r2SCAN gives interstitial Re in Ta2AlC (P63/mmc) (remark: not checked against measurements) an E_sol(Re) vs. bulk Re of 2.20 eV.

HSE06 gives Ir replacing Al (IrAl) in α-aluminum oxide (R-3c) (charge +2, spin 1, about C1 symmetry, nucleus: O with 3 Al at 1.88 to 2.04 Å and 1 Ir at 1.93 Å, 1.93 Å from the atom with the most spin) a Fermi contact hyperfine coupling a_iso of ¹⁷O of -6.16 MHz, an electron–nuclear dipolar coupling constant T for ¹⁷O (A∥ = A_iso + 2T) of -11.2 MHz, a quadrupolar coupling constant χ of oxygen-17 of -5.04 MHz, an EFG asymmetry parameter η of 0.30, a net spin within the atom's Voronoi cell of 0.125 electrons and a s contribution to the site's PAW-sphere spin magnetisation of 0.002 electrons.